{"formula": "C", "sg": "Fd-3m", "case": "Mg on C's site next to a vacancy of C, in its lowest form at each charge", "xc": "HSE06 hybrid DFT", "remark": "the spin is unsure", "minimum principal component of the elastic dipole tensor for q = 0 (positive = expansive) [eV]": 11.1, "median of the three elastic dipole tensor eigenvalues for the defect with charge 0 (positive when the crystal tends to expand) [eV]": 21.3, "largest eigenvalue of the defect force-dipole tensor at charge 0 (positive when the defect expands the lattice) [eV]": 21.3}
{"formula": "cubic Sc₂O₃", "sg": "#206", "case": "Sc-site Zr complexed with Sc-site Zr (Zr_Sc–Zr_Sc), in its lowest form at each charge", "xc": "DD-r2SCAN", "remark": "not checked against measurements", "minimum principal component of the elastic dipole tensor for q = 0 (positive = expansive) [eV]": 5.4, "median of the three elastic dipole tensor eigenvalues for the defect with charge 0 (positive when the crystal tends to expand) [eV]": 6.6, "largest eigenvalue of the defect force-dipole tensor at charge 0 (positive when the defect expands the lattice) [eV]": 9.3}
{"formula": "wurtzite GaN", "sg": "P63mc", "case": "Al on Ga's site next to interstitial N, in its lowest form at each charge", "xc": "DD-r2SCAN", "remark": "not checked against measurements", "lowest principal value of the defect elastic dipole, q = +1, Fermi energy at the valence-band maximum (expansion positive) [eV]": 10.0, "median eigenvalue of Pij for q = +1 and EF = Ev (positive = lattice expansion) [eV]": 12.0, "largest eigenvalue of the defect force-dipole tensor at charge +1, with the Fermi level at the valence band edge (positive when the defect expands the lattice) [eV]": 20.1}
{"formula": "hafnon (HfSiO₄)", "case": "Si on the Hf site complexed with Hf-site La (Si_Hf–La_Hf), in its lowest form at each charge", "xc": "r2SCAN meta-GGA", "remark": "not checked against measurements", "lowest principal value of the defect elastic dipole, q = -1, Fermi energy at the valence-band maximum (expansion positive) [eV]": 0.4, "median eigenvalue of Pij for q = -1 and EF = Ev (positive = lattice expansion) [eV]": 14.0, "largest eigenvalue of the defect force-dipole tensor at charge -1, with the Fermi level at the valence band edge (positive when the defect expands the lattice) [eV]": 24.5}